{"formula": "V2Sr3O8", "sg": "R-3m", "xc": "HSE06+BSE", "Eb (lowest direct exciton) [eV]": 1.973, "lowest bright exciton energy [eV]": 3.678, "refractive index n at 589 nm with electron-hole interaction": 1.974}
{"formula": "LT-Mo2ZrO8", "xc": "HSE06+BSE", "Eb (lowest direct exciton) [eV]": 1.286, "lowest bright exciton energy [eV]": 3.614, "refractive index n at 589 nm with electron-hole interaction": 2.058}
{"formula": "PbMgF6", "sg": "R-3", "xc": "G0W0+BSE", "Eb (lowest direct exciton) [eV]": 1.146, "lowest bright exciton energy [eV]": 4.314, "refractive index n at 589 nm with electron-hole interaction": 1.678}
{"formula": "TiMg2O4", "sg": "Pbam", "lab value": "TiMg2O4 (cubic, Fd-3m): refractive index = 1.959 (at 589 nm)", "xc": "HSE06+BSE", "Eb (lowest direct exciton) [eV]": 0.665, "lowest bright exciton energy [eV]": 3.677, "refractive index n at 589 nm with electron-hole interaction": 2.175}
{"formula": "SrO2", "sg": "C2/c", "case": "-2.25% biaxial strain in the (001) plane", "xc": "HSE06+BSE", "Eb (lowest direct exciton) [eV]": 2.462, "lowest bright exciton energy [eV]": 4.712, "refractive index n at 589 nm with electron-hole interaction": 1.841}
{"formula": "YLaO3", "sg": "P3m1", "case": "-1.5% (0001) biaxial strain", "xc": "HSE06+BSE", "remark": "doubtful", "Eb (lowest direct exciton) [eV]": 0.666, "lowest bright exciton energy [eV]": 5.333, "refractive index n at 589 nm with electron-hole interaction": 2.193}
{"formula": "Rb2K2CsF5", "sg": "C2/m", "xc": "HSE06+BSE", "Eb (lowest direct exciton) [eV]": 1.300, "lowest bright exciton energy [eV]": 6.466, "refractive index n at 589 nm with electron-hole interaction": 1.499}
{"formula": "BrF5", "sg": "Cmc21", "xc": "G0W0+BSE", "Eb (lowest direct exciton) [eV]": 3.191, "lowest bright exciton energy [eV]": 4.543, "refractive index n at 589 nm with electron-hole interaction": 1.560}